monoclinic V4Rh(010) (space group C2/m, no. 12), 8.3 Å film by r2SCAN+SOC -> density of states within about 0.2 eV of the Fermi level 1.114 states/eV per atom
trigonal MoCrC (space group P3m1, no. 156), neutral Cr-site vacancy, 27-atom cell by MGGAC -> density of states within about 0.4 eV of the Fermi level 0.650 states/eV per atom
tetragonal K2NbCl6 (potassium hexachloroniobate(IV)) (space group P4/mnc, no. 128) by r²SCAN -> density of states within about 0.4 eV of the Fermi level 0.808 states/eV per atom
cubic MgAgSn(110) (space group F-43m, no. 216), 13.7 Å film by r2SCAN+SOC -> work function 4.28 eV
tetragonal NbCo3Al2(110) (space group P4/mmm, no. 123), 7.8 Å film by v2-sregTM -> work function 4.60 eV
Mg2CrCo3S8 (space group R-3m), neutral Cr-on-Co antisite, 28-atom cell by r2SCAN+rVV10 (remark: not the ground state) -> net spin moment of the cell 9 μB, largest spin moment on one atom 2.824 μB
RuNi2Cu2 (space group R-3m), (0001) surface, 10.2 Å film by r2SCAN+rVV10 -> work function 4.71 eV
tetragonal ordered In0.5Ga0.5As (space group I-42d, no. 122) by r2SCAN+SOC (remark: doubtful: it includes the strain energy of another functional's geometry) -> energy of formation -0.42 eV per atom
hexagonal Zr2Se(11-20) (space group P63/mmc, no. 194), 6.9 Å film by PBEsol -> density of states within about 0.2 eV of the Fermi level 0.890 states/eV per atom
MgAg2SnSe4 (space group I-4), Hg substituting for Ag (site 2 of 2), 1 in 8 by r2SCAN+SOC (remark: doubtful: it includes the strain energy of another functional's geometry) -> substitution energy 0.65 eV
rhombohedral NiCu2Al2 (space group R3m, no. 160), Ga on the Al site (next to 6 Al and 6 Cu), 1 in 14 by PET-MAD-S 1.6 (machine-learned potential) -> substitution energy 0.13 eV
rhombohedral MgCdZn4S6 (space group R3, no. 146), Ga on the Cd site, 1 in 4 by MS-B86bl (remark: doubtful: the moment doesn't fit the electron count, so bands are partly filled on this k-mesh) -> net spin moment of the cell 0.750 μB, largest spin moment on one atom 0.247 μB
monoclinic ordered MnP0.25Sb0.75 (space group Pm, no. 6) by MACE-MPA-0 (machine-learned potential) -> volume 18.1 Å³ per atom
FeRh2Ge, thin (100)-oriented layer, about 8 Å thick (on the ordered crystal's own axes), with Co for the outermost Fe by HSE12 -> calculated band gap 0.00 eV
TaNb3P4 (space group P1), Ti substituting for Ta, 1 in 4 by r²SCAN -> lattice constant a 4.724 Å, lattice constant b 6.166 Å, lattice constant c 9.445 Å, mean distance from the doped site to its 6 nearest neighbours 2.523 Å, change in volume per atom -0.181 %
RhAuIn4, (101) film, about 7 Å thick ({111} on the underlying cubic axes), with Ga for the outermost In by PBEsol -> work function 4.24 eV